Simulation summary

We ran rev-vdW-DF2 on Mg2Ge2PBiAs2 (space group C2) (remark: doubtful: it includes the strain energy of another functional's geometry) and found that its ΔE_mix vs. C2 Mg2Ge2PAs3 and C2 Mg2Ge2PBi3 is 11.09 meV per atom.